Simulation summary

- TiSnSi₂O₈ (P3m1, trigonal): DFT-r2SCAN formation energy -2.65 eV per atom